Formula & Symmetry & Method & Remark & Heat of formation [eV/atom] \\
\hline
Ta2FeZn & P4/mmm & RPA@r²SCAN & doubtful: it includes the strain energy of another functional's geometry & 0.03 \\
CuNi2Te6 & C2/m & DFT-LDA & doubtful: it includes the strain energy of another functional's geometry & -0.11 \\
ordered Ga0.5Al0.5Sb & Pmm2 & r2SCAN meta-GGA & - & -0.24 \\
Ga2Y2Se & R-3m & PET-MAD-S 1.6 (machine-learned potential) & - & -1.34 \\
TlNaKPO4 & I-4 & RPA@r²SCAN & - & -2.11 \\
SnMgCs2Te4 & I-42m & WC & - & -0.75 \\
Ir2Ca3O6 & R-3c & DFT (PBEsol) & - & -1.88 \\
Ru2Co & Cmcm & MACE-MPA-0 (machine-learned potential) & - & 0.16 \\
BiSmLaO2 & P4/mmm & MACE-MPA-0 (machine-learned potential) & - & -2.76 \\
CoMnSe2 & P-4m2 & RPA@PBEsol & doubtful: it includes the strain energy of another functional's geometry & -0.39 \\
MnFeBaP2 & I-4m2 & MACE-MPA-0 (machine-learned potential) & - & -0.80 \\
Ta2TiGe3C6 & P3m1 & SCAN & doubtful: it includes the strain energy of another functional's geometry & 0.22 \\
Ag2InBiI6 & R3 & HSE06 hybrid DFT & - & -0.52 \\
CuAlBaS3 & Cmcm & PET-OMAD-S (machine-learned potential) & - & -1.22 \\
TiTaNbCo & F-43m & RPA@r²SCAN & - & -0.04 \\
ordered Mg0.5Hg0.25Zn0.25S & R3m & vdW-DF-cx & - & -1.15 \\